Simulation summary

formula  space group  system  theory  remark  result  lab value
Ac3La  Pm-3m  -  MACE-MPA-0 (machine-learned potential)  -  elastic Debye temperature 146.1 K  -
rhombohedral BaBiO₃  -  Ga_Bi (site 1 of 2), 1 in 6  r2SCAN+D3(BJ)  -  substitution energy -1.46 eV  -
baddeleyite-type HfO₂  -  Cd_Hf, 25% Cd  PBEsol+SOC  -  net spin moment of the cell 1.997 μB; largest spin moment on one atom 0.417 μB; largest orbital moment on one atom, in size 0.011 μB  -
orthorhombic CaSn₃S₄  No. 65  P_S (next to 2 Ca and 4 Sn), 1 in 16  SOGGA11  doubtful: it includes the strain energy of another functional's geometry  substitution energy 1.23 eV  -
Co3Si  Pmmn  (100) surface, 4.0 Å film  GGA-PBEsol  -  surface energy 2.20 J/m²  -
CaMgSb2  -  (100) film, about 9 Å thick ({100} on the underlying tetragonal axes), with Zn for the outermost Mg  GGA-PBEsol  -  mean distance to the nearest neighbour 2.877 Å; height between the outermost atoms 7.367 Å; distance from a replaced site to the nearest atom of the rest of the film 2.605 Å  -
ε-In₂S₃  -  Bi_S, 1 in 18  LDA  doubtful  net spin moment of the cell 0.001 μB; largest spin moment on one atom 0.000 μB  -
tetragonal Ti₂Rh₉Cu  No. 123  V_Rh× (site 1 of 4), 48-atom cell  GGA-PBEsol  -  density of states within about 0.4 eV of the Fermi level 0.973 states/eV per atom  -
tetragonal Hf₂CrRh  No. 123  -  r²SCAN  -  formation energy -0.44 eV per atom  -
orthorhombic BaTiO₃  No. 20  Rb_Ba (site 2 of 2), 1 in 6  GW (G0W0@r2SCAN)  doubtful  calculated widest gap near the Fermi level 1.879 eV  undoped BaTiO3 (perovskite): band gap = 3.4 eV (thermal gap (electron-hole ionisation enthalpy), extrapolated to 0 K)
L12 AuCu₃  No. 221  Pd_Au, 1 in 8  r2SCAN+rVV10  doubtful  substitution energy -0.40 eV  -
monoclinic Sc₂Cr₂CSi₂  No. 12  (100) face, 4.2 Å film  HSE  -  net magnetic moment 1.24 μB per atom  -